First-principles data

## silver indium sulfide AgInS<sub>2</sub> (space group Pmn2<sub>1</sub>, #31), (100) surface plane, 4.1 Å film
HSE results
conduction band minimum below the vacuum level: 3.58 eV